Simulation summary

compound & space group & theory & remark & result \\
\hline
HgAlSCl & P3m1, trigonal & LDA & - & harmonic average of the effective mass of holes over crystal directions 0.481 m₀; G$_{VRH}$ 12.69 GPa; Hill-averaged Young's modulus 32.66 GPa; single-crystal elastic constant C11 68.77 GPa; single-crystal elastic constant C12 20.38 GPa \\
Mg$_{4}$STe$_{3}$ & P3m1, trigonal & PBEsol+U & - & harmonic average of the effective mass of holes over crystal directions 0.508 m₀ \\
Ca$_{2}$Zn$_{2}$SeTe$_{3}$ & Cm, monoclinic & PBEsol & - & harmonic average of the effective mass of holes over crystal directions 0.656 m₀; G$_{VRH}$ 15.62 GPa; Hill-averaged Young's modulus 40.89 GPa; isotropic Poisson ratio (VRH) 0.309; v$_{L}$ (polycrystal) 3.410 km s⁻¹ \\
InSnIBr$_{2}$ & C2/m, monoclinic & r²SCAN & - & harmonic average of the effective mass of holes over crystal directions 0.525 m₀; highest Γ-point phonon frequency of the simulation cell 170.0 cm^-1; excess enthalpy over a mechanical mixture of C2/m InSnI$_{3}$ and C2/m InSnBr$_{3}$ 1.986 meV/atom \\
Y$_{2}$H$_{2}$O$_{2}$SeS & Pm, monoclinic & r2SCAN+D3(BJ)-ATM & doubtful & harmonic average of the effective mass of holes over crystal directions 1.000 m₀ \\
Ga$_{2}$GeSe & I-42d, tetragonal & PBEsol & - & harmonic average of the effective mass of holes over crystal directions 0.064 m₀; G$_{VRH}$ 32.13 GPa; Hill-averaged Young's modulus 81.21 GPa; single-crystal elastic constant C11 85.30 GPa; single-crystal elastic constant C12 44.86 GPa; single-crystal elastic constant C13 41.51 GPa \\
Pb$_{2}$Hg$_{2}$Se$_{3}$Te & P3m1, trigonal & r²SCAN & - & harmonic average of the effective mass of holes over crystal directions 0.571 m₀ \\
GaAl$_{2}$As$_{2}$P & Cm, monoclinic & rev-vdW-DF2 & - & harmonic average of the effective mass of holes over crystal directions 0.242 m₀ \\
MgAg$_{2}$Te$_{2}$ & P-3m1, trigonal & PBEsol & - & harmonic average of the effective mass of holes over crystal directions 0.434 m₀; G$_{VRH}$ 21.46 GPa; Hill-averaged Young's modulus 57.14 GPa; single-crystal elastic constant C11 79.14 GPa; single-crystal elastic constant C12 49.06 GPa \\
MgZn2S2Se & P3m1 & M11-L & - & harmonic average of the effective mass of holes over crystal directions 0.469 m₀ \\
InSbS3 & Cmc21 & r2SCAN+D3(BJ) & - & harmonic average of the effective mass of holes over crystal directions 0.561 m₀ \\
NaLi$_{2}$H$_{3}$I$_{2}$ClBr$_{3}$ & P1, triclinic & PBEsol & doubtful & harmonic average of the effective mass of holes over crystal directions 3.695 m₀ \\